Simulation summary

According to r2SCAN+D3(BJ), Zr4TaS10 [C2/m, #12] has a lattice constant a of 31.26 Å, a lattice constant b of 3.597 Å, a lattice constant c of 5.854 Å, a density of 4.371 g/cm³, a mean distance to the nearest neighbour of 2.521 Å and a β of the conventional cell of 90.03 °.
According to HSE03, W2IrCo [P4/mmm, #123] has a density of states within about 0.4 eV of the Fermi level of 0.405 states/eV per atom.
At the LDA level, Ir substituting for Ru in Ru2ZnO6 [P42/mnm] (1 in 8) (remark: doubtful: it includes the strain energy of another functional's geometry) shows a substitution energy of 0.65 eV.
According to r2SCAN+D3(BJ), AgAuCuSn (11-20) [P3m1, #156] (film thickness 6.3 Å) has a work function of 4.36 eV.
According to r²SCAN, a neutral calcium antisite on the lanthanum site in BaCa2LaAg4 [R-3m, #166] (32-atom simulation cell, with respect to the elemental phases) has a formation energy of 0.23 eV.
At the HSE06 level, the neutral hafnium vacancy in TlHfS2F [P2_1/m, #11] (30-atom simulation cell, with respect to the elemental phases) shows a formation energy of 9.75 eV.
According to PBEsol, iridium incorporated on the molybdenum sublattice (site 1 of 2) in δ3-MoN (with 4.17% iridium) has a density of states within about 0.4 eV of the Fermi level of 0.399 states/eV per atom.
At the HSE06 level, the (110) surface of Sr3MgIn2 [P4/mmm] (5.7 Å film) (remark: doubtful: it includes the strain energy of another functional's geometry) shows a surface energy of 0.52 J/m².
At the PBEsol level, Mg4VN4 [P-43m, #215] shows a bulk modulus of 133 GPa.
According to optB86b-vdW, SrPd4Si4 (101) [I4/m, #87] (film thickness 8.0 Å) (remark: doubtful: it includes the strain energy of another functional's geometry) has a surface energy of 1.40 J/m².
According to PBEsol, Cl substituting for S (site 3 of 3) in a sheet of In2S3 (1 in 12) (remark: doubtful) has a work function of 4.39 eV.
According to GLLB-SC, Y2SSe2 [Immm] has a calculated band gap of 2.54 eV.